First-principles data

Q: What does r2SCAN + Boltzmann transport with a constant mean free path give for MoSi2-type Ti2Zn [I4/mmm] (r2SCAN structure) (remark: this method missed its lab check)?
A: The ordinary low-field Hall coefficient RH for B ∥ a at 295 K (negative for electrons) is -0.813 ×10⁻¹⁰ m³/C, the low-field ordinary Hall coefficient RH at 295 K for B ∥ c is -1.01 ×10⁻¹⁰ m³/C and the orientation-averaged normal Hall coefficient at 295 K (low field, negative for n-type conduction) is -0.879 ×10⁻¹⁰ m³/C.

Task: estimate the HSE06 on r2SCAN+rVV10 geometries result for layered hexagonal (held flat) ZnO with Be on 25% of the cation sites (stress-free, one quasi-random Zn36Be12O48 cell) (remark: this method missed its lab check).
Answer: calculated band gap (counting any defect levels) 3.36 eV

Task: estimate the DFT-r2SCAN result for an O atom (bonded to 1 In, 2 Ga and 1 Zn; 3.73 Å from the defect) at an O vacancy (charge 0; the missing O was bonded to 1 In and 2 Ga; nearest metals Ga at 1.6 Å, In at 1.7 Å, Ga at 2.5 Å, Zn at 3.0 Å and Ga at 3.5 Å) in low-density amorphous InGaZnO4 (5.53 g/cm³) (remark: such values missed their lab check; a learned potential made the glass).
Answer: ¹⁷O quadrupolar coupling constant C_Q 2.01 MHz and asymmetry parameter of the nuclear quadrupole interaction 0.67

Q: What does HSE06 on r2SCAN geometries give for an O atom (bonded to 3 In; 2.72 Å from the defect) at interstitial H (charge -1; as a hydroxyl; nearest metals Zn at 2.6 Å, In at 2.6 Å, Zn at 3.0 Å, In at 3.0 Å and In at 3.2 Å) in a-In–Ga–Zn–O with cation ratio In:Ga:Zn = 5:1:3 (remark: such values missed their lab check; a learned potential made the glass; it may ionize in a larger cell; metals trap two of the electrons, and in HSE06 such forms are almost never as stable as charge +1; includes a lasting rearrangement of the glass)?
A: The ¹⁷O quadrupolar coupling constant C_Q is 4.90 MHz.

Task: estimate the harmonic transition-state theory on RPBE//rev-vdW-DF2 result for the reaction HCO* → CO* + H* on Si-terminated MnP-type RhSi(011) (axes b < a < c).
Answer: log10 k_fwd (s⁻¹) at 200 °C 7.7, log10 k_fwd (s⁻¹) at 300 °C 8.8, log10 k_fwd (s⁻¹) at 400 °C 9.5 and log10 of the reverse rate coefficient in s⁻¹ per surface site at 300 °C, for unit coverages of the reacting species 4.2

Q: What does DFT-r2SCAN give for H(i) diffusion in low quartz (SiO2) (path: the lowest for long-range travel along one line, charge +1) (remark: not checked against measurements)?
A: The lowest eigenvalue of the saddle-point elastic dipole tensor relative to the orientation-averaged ground state (positive for lattice expansion) is -7.1 eV, the middle eigenvalue of ΔP = P_saddle − ⟨P_ground state⟩, with ⟨ ⟩ the average over orientations (positive for lattice expansion) is 2.7 eV and the max. principal value of the migration dipole tensor, transition state minus orientational average of the ground state (> 0 for expansion) is 6.1 eV.

Q: What does DFT-r2SCAN give for a Ti(Al) center in Al3Ni2 [P-3m1, trigonal] (the 1a Al site)?
A: The defect relaxation volume (180-site supercell) is 3.2 Å³, the shortest defect–Ni distance is 2.43 angstrom and the QTAIM charge of the Ti defect atom is 1.40 e.

Task: estimate the PBEsol (partly with r2SCAN force constants) + T-matrix and Boltzmann transport result for a Ge(C) center in 4H-SiC [P63mc, hexagonal] (4H polytype, hexagonal (h) C site, neutral, 1e20 defects/cm³) (remark: the same calculation in r2SCAN missed its lab check).
Answer: average phonon-defect scattering rate at 2 THz 0.66 ns⁻¹, average phonon-defect scattering rate at 3 THz 5.7 ns⁻¹, average phonon-defect scattering rate at 4 THz 60 ns⁻¹, average phonon-defect scattering rate at 6 THz 130 ns⁻¹, average phonon-defect scattering rate at 8 THz 110 ns⁻¹ and average phonon-defect scattering rate at 12 THz 93 ns⁻¹